First-principles data

DFT (r2SCAN) run on Heusler Ni2ZrIn(110) slab (Fm-3m), Ni2ZrIn-terminated, with Ni2ZrIn beneath finished: surface formation energy = 1.62 J m⁻²
DFT (r2SCAN) run on AgPdRhO4(110) slab (Imma), Ag-terminated, with 2 O beneath finished: workfunction = 4.58 eV
r2SCAN+rVV10 with HSE06 band edges run on BaYCuTe2Se (Cmcm), zirconium on the yttrium site (Zr_{Y}), in the growth that favours it most (remark: further charges may be stable) finished: defect formation energy of the +1 charge state for E_F at the valence band edge = -0.35 eV, defect formation energy of the 0 charge state for E_F at the valence band edge = 0.61 eV, defect formation energy of the -1 charge state for E_F at the valence band edge = 2.44 eV
hybrid DFT (HSE06) run on Cs3NaPt2(CN)8·3H2O (C2/c), (010) surface, ending in Cs (out of CsH2) over Pt2C8N6, 2 N, 2 H (out of CsH2) and 4 H, from the bulk band edges finished: ionization energy = 6.45 eV
RPA+ on r2SCAN's orbitals run on silicon carbide, interstitial antimony diffusion, 3C, charge state +3 (remark: r2SCAN's barrier changed by -0.59 eV from the smaller supercell to the larger, so it may not be converged in the cell's size; In r2SCAN a form with the displaced host atom further from the guest, or the host further rearranged, lies up to 0.5 eV below the lowest compact form; this method missed its lab check) finished: migration energy E_m for 3D transport = 3.40 eV
DFT (r2SCAN) run on Li4TaNb3O12 (R3) finished: atomic volume = 10.6 A^3/atom
r2SCAN with HSE06 band edges run on FeSbSe (P21/c), vacant iron site (Va_{Fe}), in the growth that favours it most finished: defect formation energy of the +2 charge state for E_F at the valence band edge = 1.12 eV, defect formation energy of the +1 charge state for E_F at the valence band edge = 0.36 eV
r2SCAN+rVV10 run on Hf3ZrSe8 (R-3m) finished: NN Hf–Se separation = 2.67 Å, NN Zr–Se separation = 2.69 Å
r2SCAN with HSE06 band edges run on GaAl3N4 (P-43m), magnesium on the aluminum site (Mg_{Al}) (remark: further charges may be stable) finished: zero-phonon energy for electron capture at a centre of charge 0 = 3.51 eV, structural relaxation energy after a defect of charge 0 captures an electron = 0.57 eV, ⟨ħω⟩ (e⁻ capture, initial q = 0) = 72 meV, lower bound on the Huang–Rhys factor S for electron capture in charge state 0 = 7.8, classical barrier for nonradiative electron capture in the 0 charge state = 3.84 eV, luminescence band maximum for radiative capture of an electron by the defect with charge 0 = 2.95 eV
r2SCAN with HSE06 band edges run on MgBeSe2 (I-42d), manganese on the magnesium site (Mn_{Mg}) (remark: Its formation energy is below zero at every Fermi level, so either the crystal takes up this defect in bulk, or a competing phase that would limit it isn't listed) finished: (0/1+) thermodynamic transition level above the valence band edge = 0.29 eV, (0/1+) thermodynamic transition level below the conduction band edge = 3.35 eV
r2SCAN+rVV10 run on BiOS(101) slab (I4/mmm), Bi-terminated, with O beneath, from the bulk band edges finished: ionization energy = 4.16 eV
r2SCAN with HSE06 band edges run on MgZn2O3 (Imm2), vacant zinc site (Va_{Zn}) finished: (2-/1-) thermodynamic transition level above the valence band edge = 2.21 eV, (2-/1-) thermodynamic transition level below the conduction band edge = 1.00 eV